tetragonal polymorph of ZrO₂ (P42/nmc) with 6.25% of its cation sites taken by Sc and 6.25% by Ta, zero stress, one Zr₂₈Sc₂Ta₂O₆₄ special quasirandom structure (SQS)
functional: HSE06 on r²SCAN+rVV10 geometries
remark: not checked against measurements
theoretical energy band gap (counting any defect levels): 5.5 eV

TS1 structure on the aqueous-phase pathway for Si–O scission of Si(OH)₂F-OSi(OH)₃ (a molecular model of SiO₂) by the OH⁻ anion, 3 further explicit waters, etchant at 1 mol/L, associative path; at this point: Si-O forms and H transfer
functional: B3LYP-D4/C-PCM
Si–O_LG distance (LG: leaving group): 1.661 angstrom
imaginary frequency magnitude: 607 cm-1
interatomic distance r(Si-O) for the developing bond: 1.952 angstrom
angle between the incoming and leaving groups at the reaction center: 88 degrees

monomeric TMA on silicon(100)-(2×1) with one Cl atom on each dimer atom, coverage 0.85 × 10¹⁴ cm⁻², molecular state
functional: RPBE-D3//r²SCAN+rVV10
remark: not checked against measurements; counts from the monomer, though the vapour can be largely dimers; at best metastable, as a reacted form is lower in r2SCAN+rVV10
adsorption energy, negative when adsorption is favourable: -0.31 eV

gas-phase dissociative ionization e⁻ + InMe2(hfac) → InMe(hfac) + CH3⁺ + 2 e⁻, hfac: hexafluoroacetylacetonato
functional: ωB97M-V//ωB97X-D3(BJ)
remark: not checked against measurements
0 K thermochemical limit for the reaction: 12.59 eV

free pair of neutral magnesium and gallium atoms, lowest potential curve found, separated-atom asymptote set to zero
functional: scalar-relativistic LDA
remark: not checked against measurements
interaction energy ΔE_int at 0.5 Å: 736.0 eV
interaction energy ΔE_int at 0.6 Å: 430.3 eV
interaction energy ΔE_int at 0.7 Å: 260.2 eV
interaction energy ΔE_int at 0.8 Å: 154.8 eV
interaction energy ΔE_int at 0.9 Å: 93.78 eV
interaction energy ΔE_int at 1 Å: 58.94 eV

Ru(0001), with a quarter layer of O in hcp hollows (2×2), Cl atom (bonded to 3 Ru of the surface) of adsorbed atomic Cl, coverage 0.99 per nm²
functional: r²SCAN on r²SCAN+rVV10 geometries
initial-state Bader charge of Cl (no core hole): -0.41 e
Cl Bader charge (core-hole state, incl. hole charge): 0.01 e
extra electrons in the adsorbate's Bader volumes with the core hole relative to the ground state (overestimate of charge transfer): 0.58

beta-silicon nitride [P6₃/m], silicon–hafnium complex (Si_{N}–Hf_{Si}), charge +4, Cs symmetry, local vibrational mode: the highest of 4 found about its light atoms, mainly a stretch of N-Si
functional: r2SCAN
remark: further local modes may be missing; may lie within the host's longitudinal optical band
normalized kinetic energy distribution (KED) weight in the mode for a neighboring N atom 1.66 Å away from the defect's Si: 0.66
kinetic energy distribution (KED) fraction for the Si atom in the defect: 0.12

gaseous AlFBr⁺, singlet, cation of: bromofluoroaluminium
functional: ωB97X-D3(BJ)
stockholder (Hirshfeld) charge on Al: 1.08 e
stockholder (Hirshfeld) charge on F: -0.20 e
stockholder (Hirshfeld) charge on Br: 0.12 e

amorphous In₂O₃ (a-In₂O₃), O atom (bonded to 4 In at 2.07 to 2.47 Å), defect-free, melt-quenched sample 1
functional: LAK on r²SCAN geometries
remark: such values missed their lab check; a learned potential made the glass
¹⁷O quadrupole coupling constant (C_Q): 5.22 MHz

gas-phase reaction MoCp(CO)2(NO) → MoCp(CO)2 + NO
functional: PBE0-D3(BJ)
remark: not checked against measurements; a ground state's spin is unsure
bond dissociation energy at 298 K (as an enthalpy): 337.2 kJ mol⁻¹
ΔS_rxn at 298 K and 1 bar: 173 J/(mol K)

single Rh adatom at an Mn-substituted B-type step of Rh(111), with every second edge atom replaced by Mn
functional: transition-state theory on PBEsol
remark: the same calculation in r2SCAN+rVV10 missed its lab check on barriers; the adatom is metastable, as it's lower once it enters or rearranges the surface; the added element's arrangement is assumed
Γ_hop per path for step descent at 25 °C: 0.69 s⁻¹
Γ_hop per path for step descent at 100 °C: 220 s⁻¹
Γ_hop per path for step descent at 250 °C: 160000 s⁻¹
Γ_hop per path for step descent at 400 °C: 6.3e+06 s⁻¹

beta-silicon carbide, zirconium at the carbon position
functional: HSE06
minimum stable charge state: 0.00 e

tetragonal MoSi₂(112) slab with Si termination and a NO adsorbate layer, surface cell area 1.24 nm²
functional: optB88-vdW//rev-vdW-DF2
remark: not checked against measurements; the surface itself rearranges; at best metastable in rev-vdW-DF2
mean adsorption energy per adsorbate at 6.5 per nm² (negative values mean binding): -2.70 eV

tetragonal (P42/nmc) ZrO₂ co-doped with Al on 3.12% and Sc on 3.12% of the cation sites, with compensating vacancies on 1.56% of the O sites, zero stress, one Zr₃₀AlScO₆₃ special quasirandom structure (SQS)
functional: PBEsol
remark: the same calculation in r2SCAN+rVV10 missed its lab check
total energy difference with respect to the polar Pca2_1 polymorph: 1.7 meV per formula unit

second intermediate in the aqueous cleavage of the Si-N bond of Si(OH)-NH at a corner of the cage Si4(NH)6, whose other corners bear H (a cluster model of silicon nitride) by F⁻, 3 further explicit waters, etchant at 1 mol/L, associative path; at this point: adduct
functional: ωB97M-V/SMD//B3LYP-D4
Si-N Wiberg bond order (bond to the leaving group): 0.40
IAO-derived charge of the silicon center: 1.80 e
IAO charge on the leaving N: -0.98 e
new-bond Si–F Wiberg index: 0.49

gas-phase dissociation AlH(OtBu) → AlH + OtBu
functional: PBE0-D3(BJ)//ωB97X-D3(BJ)
remark: not checked against measurements
bond dissociation energy (BDE) at 0 K: 3.49 eV

fluorine incorporated in place of oxygen in an amorphous oxide of In, Ga and Zn in the atomic ratio 2:1:1, oxygen position formerly bound to two gallium atoms at 1.86 and 1.88 Å, zinc at 2.10 Å and indium at 2.14 Å
functional: DD-PBE0
remark: a learned potential made the glass; not checked against measurements; one site in one model; includes a lasting rearrangement of the glass
(−/+) thermodynamic transition level below the conduction band edge: -1.16 eV

(001)-oriented polar orthorhombic Hf₀.₅Zr₀.₅O₂ (space group Pca2_1) between short-circuited (110)-oriented molybdenum electrodes, 8 cation planes thick, ordered alloy, bcc Mo strained to fit the film, abrupt single-domain model, polarization counted from cubic fluorite, with Nb in place of all the outermost cations and 1/2 O added for each outermost cation at its top interface, polarized toward the top interface
functional: TASK on r²SCAN+rVV10 geometries
remark: not checked against measurements
out-of-plane electric field in the film (negative when opposite to the polarization): 0.1 MV/cm

a-InGaZnO₄ (low density, 5.53 g/cc), Ga atom (bonded to 5 O; 2.67 Å from the defect) at interstitial H (charge -1; as H on metal; nearest metals Zn at 1.7 Å, Zn at 1.9 Å, Zn at 2.1 Å, Ga at 2.7 Å and Zn at 2.7 Å)
functional: HSE06 on r²SCAN geometries
remark: such values missed their lab check; a learned potential made the glass; usually not the lowest form at this charge
⁷¹Ga quadrupole coupling C_Q (eQV_zz/h): -8.0 MHz

wurtzite CoO(0001) with 5.7 bridging OH per nm² (a model of cobalt's native oxide), reaction O-H* + MoO2Cl2 → O-MoO2Cl* + HCl, 1.40 nm² cell
functional: r²SCAN+rVV10
remark: other bonds change too
newly formed Mo-O bond length in the product: 1.80 angstrom

Mo(110) slab with an AlF adsorbate layer, surface cell area 1.12 nm²
functional: optB88-vdW//rev-vdW-DF2
remark: not checked against measurements; lies above a mixture of thinner and denser layers in rev-vdW-DF2
mean adsorption energy per adsorbate at 3.6 per nm² (negative values mean binding): -2.80 eV
mean adsorption energy per adsorbate at 5.3 per nm² (negative values mean binding): -2.79 eV
mean adsorption energy per adsorbate at 8.9 per nm² (negative values mean binding): -2.86 eV
mean adsorption energy per adsorbate at 11.6 per nm² (negative values mean binding): -2.76 eV
mean adsorption energy per adsorbate at 12.5 per nm² (negative values mean binding): -2.71 eV

the aqueous cleavage of the Hf-O bond of Hf(OH)3-OHf(OH)3 (a cluster model of HfO2) by HF2⁻ with NH4⁺, 3 further explicit waters, etchant at 1 mol/L, its parts already together, a path on which the metal first binds the new group
functional: LC-ωPBE-D3(BJ)/SMD//B3LYP-D4
remark: this method missed its lab check; the change with temperature is unreliable; the metal has fewer neighbors than in many solids, so may react far more easily than its film; the metal may hold too few waters; ωB97M-V's barriers on metals are below measured ones; forms with a further bridge, which can be much lower, were left out
base-10 logarithm of the per-bond Eyring rate in s⁻¹ at 80 °C and a pre-associated etchant concentration of 1 mol L⁻¹: 0.4

electron-induced loss of a singly charged fluorine cation from gas-phase SeOF₃ leaving neutral SeOF₂ and 2 free electrons
functional: PBE0-D3(BJ)//ωB97X-D3(BJ)
remark: not checked against measurements
0 K thermochemical limit for the reaction: 18.37 eV

lanthanum- and fluorine-doped HfO₂ in the nonpolar Pbcn o-phase (12.5% of cation sites and 6.25% of anion sites, respectively), zero stress, one Hf₂₈La₄O₆₀F₄ special quasirandom structure (SQS)
functional: r²SCAN+rVV10
remark: not checked against measurements
pseudocubic short-axis length: 5.007 angstrom
intermediate edge length of the pseudocubic cell: 5.256 angstrom
max(apc, bpc, cpc): 5.699 angstrom

SiMe2(NMe2)2 adsorbed on bare W(110), coverage 0.88 × 10¹⁴ cm⁻², molecular state
functional: rev-vdW-DF2
remark: at best metastable, as a reacted form is lower in r2SCAN+rVV10
shortest adsorbate–surface N–W distance: 2.39 angstrom

freestanding 2H-phase MoS₂ monolayer with one S atom replaced by Mo under 2% in-plane biaxial compression
functional: rev-vdW-DF2
remark: such values missed their lab check
(0/+) thermodynamic transition level above the valence band edge: 0.48 eV
(0/+) thermodynamic transition level below the conduction band edge: 1.33 eV
position of the +1/0 defect transition level relative to E_vac: -5.59 eV
(−/0) thermodynamic transition level above the valence band edge: 1.52 eV
(−/0) thermodynamic transition level below the conduction band edge: 0.29 eV
position of the 0/-1 defect transition level relative to E_vac: -4.55 eV

amorphous SiO₂ surface with 4.1 OH groups per nm², band of the O-H stretch of hydrogen-bonded OH bonded to Si (the highest in wavenumber of 3 such; one mode per cell) at the reacting site before the step O-H* + SiMe3Cl → O-SiMe3* + HCl, cell area 1.5 nm²
functional: PBEsol
remark: such values missed their lab check in r2SCAN+rVV10; one small patch, and a learned potential made the glass
harmonic vibrational wavenumber ν̃: 3471 cm-1

gaseous NbCl5(thf), thf: tetrahydrofuran
functional: PBE0-D3(BJ)
min. d(Nb-Cl) (central atom–ligand): 2.259 angstrom
maximum centre–ligand Nb–Cl bond distance: 2.330 angstrom
interatomic distance between the central niobium atom and the oxygen atom of the ligand: 2.244 angstrom
q(Nb) of the central atom, IAO: 1.32 e
q(Nb) of the central atom from Bader analysis: 2.53 e

amorphous In-Zn-O with In:Zn = 5:1, O atom (bonded to 3 In and 1 Zn; 3.67 Å from the defect) at an O vacancy (charge +2; the missing O was bonded to 4 In and 1 Zn; nearest metals Zn at 2.2 Å, In at 2.5 Å, In at 2.6 Å, In at 2.7 Å and In at 2.8 Å)
functional: r2SCAN
remark: not checked against measurements; a learned potential made the glass; without the cell's charged background, about 0.2 eV higher per unit of positive charge; with the core hole its sign may differ
initial-state O 1s core-level binding energy shift relative to the O average in the defect-free film: 0.56 eV
initial-state O 1s core-level shift (CLS) from the same atom's binding energy in the pristine structure: 0.20 eV

V_O–H complex near the a-Al₂O₃/a-SiO₂ interface, 1.2 Å into the a-Al₂O₃ from interface 1
functional: HSE06
remark: one site in one model; a metastable level; the passivant doesn't stay bonded at the defect; includes a wider rearrangement of the stack; its depth differs with its charge; this method missed its lab check
+3/+2 CTL referenced to the VBM of amorphous Al₂O₃: 3.86 eV

splitting of a free MnO₃ molecule into neutral MnO₂ and O fragments
functional: CCSD(T)//ωB97X-D3(BJ)
remark: not checked against measurements; some of this molecule's thresholds have a large triples correction; spin-contaminated
bond dissociation energy (BDE) at 0 K: 4.12 eV

amorphous Ga-Zn oxide (Ga:Zn = 5:1), Ga atom (bonded to 4 O at 1.81 to 1.94 Å), defect-free, quenched sample 1
functional: HSE06 on r²SCAN geometries
remark: such values missed their lab check; a learned potential made the glass
⁷¹Ga quadrupole coupling C_Q (eQV_zz/h): -20.7 MHz